First-principles data

crystal, case, method, remark, "reaction energy (to the separated products, at the best site found) [eV]"
adsorbate-free rutile GeO2(110), "etch step *OH + *OH → *O + H2O(g) (H2O forming from OH and a neighbouring OH; once the site has reacted with 2 HCl), simulation box with 1.07 nm² in-plane area", r²SCAN+rVV10, not checked against measurements; other bonds change too; sensitive to the slab's thickness; the initial surface may have a lower form, 2.35